r²SCAN gives the Ga$_\text{Ta}$ defect in tetragonal PdTa (No. 129) (1 out of 16) an electronic DOS in a window of about ±0.4 eV centered on the Fermi energy of 0.469 states/eV per atom.
HSE06 gives the (110) cubic AgPdSrBa surface (No. 216) (8.1 Å slab) an electronic DOS in a window of about ±0.2 eV centered on the Fermi energy of 0.519 states/eV per atom.
r²SCAN predicts that the (100) orthorhombic CoLaSr surface (No. 63) (7.8 Å slab) has an electronic DOS in a window of about ±0.2 eV centered on the Fermi energy of 0.929 states/eV per atom, a spin polarization around the Fermi energy of -13.56 % and a maximum local spin moment of 1.677 Bohr magnetons.
r²SCAN predicts that hexagonal SnTiZr (No. 189) has an enthalpy of formation of -0.51 eV/atom.
HSE06 gives the (100) tetragonal Ga$_2$NbTa$_2$ surface (No. 127) (13.7 Å slab) an electronic DOS in a window of about ±0.2 eV centered on the Fermi energy of 0.446 states/eV per atom.
HSE06 predicts that the (001) orthorhombic InMgCa$_3$ surface (No. 63) (5.4 Å slab) has an electron work function of 2.91 eV.
MACE-MPA-0 (machine-learned potential) gives the P$_\text{In}^{×}$ defect (site 4 of 7) in orthorhombic ordered In$_{0.875}$Al$_{0.125}$P$_{0.125}$As$_{0.875}$ (No. 25) (32-atom simulation cell, with respect to the elemental phases) a defect formation enthalpy ΔH$_f$ of 1.88 eV.
HSE06+D3(BJ) predicts that trigonal ordered HfSe$_{0.5}$Te$_{1.5}$ (No. 164) has a calculated E$_{gap}$ (HOMO-LUMO) of 0.065 eV.